Calculated properties

crystal	system	functional	r(H–Br) for the bond being formed [angstrom]	MBO of the forming H–Br bond
transition state for the gas-phase protolysis reaction SiHBr$_{3}$ + H$_{2}$ → SiH$_{2}$Br$_{2}$ + HBr	along the singlet reaction coordinate	ωB97X-D3(BJ)	1.84	0.28